{"formula": "CaIn4Ga2", "sg": "P4/nbm, tetragonal", "xc": "DFT-r2SCAN", "lightness (L*)": 86, "colour parameter a*": 0.00, "CIELAB b*": -3, "C*_ab": 3}
{"formula": "KGaGe", "sg": "P-6m2", "xc": "DFT-HSE06", "calculated VBM–CBM gap [eV]": 0.48}
{"formula": "tetragonal rutile vanadium(IV) oxide", "xc": "DFT-HSE06", "calculated smallest valence-to-conduction band separation at the same k-point [eV]": 2.10}
{"formula": "ScMgZn4", "sg": "F-43m, cubic", "xc": "DFT-r2SCAN", "mean net atomic charge of Sc from Bader analysis [e]": 1.44, "mean net atomic charge of Mg from Bader analysis [e]": 1.55, "mean net atomic charge of Zn from Bader analysis [e]": -0.75}
{"formula": "Sr2RhIr3Sn4", "sg": "P-4m2, tetragonal", "case": "193Ir Mössbauer spectroscopy", "xc": "DFT-r2SCAN", "mean isomer shift δ with respect to metallic iridium [mm/s]": 0.05}
{"formula": "TiPdZnAl", "sg": "F-43m, cubic", "xc": "DFT-r2SCAN", "mean net atomic charge of Ti from Bader analysis [e]": 1.37, "mean net atomic charge of Pd from Bader analysis [e]": -1.93, "mean net atomic charge of Zn from Bader analysis [e]": -0.71, "mean net atomic charge of Al from Bader analysis [e]": 1.27}
{"formula": "C12H8O3", "sg": "P-1", "xc": "r2SCAN+rVV10", "elastic tensor component C11 [GPa]": 32.5, "elastic tensor component C12 [GPa]": 5.9, "elastic tensor component C13 [GPa]": 13.2, "elastic tensor component C22 [GPa]": 18.4, "elastic tensor component C23 [GPa]": 9.9, "elastic tensor component C33 [GPa]": 23.5}
{"formula": "Ti8MnCu3", "sg": "P4/mmm, tetragonal", "xc": "DFT-r2SCAN", "interband part of Im ε(ω) at a photon energy of 3 eV": 12, "interband part of Im ε(ω) at a photon energy of 5 eV": 6.9}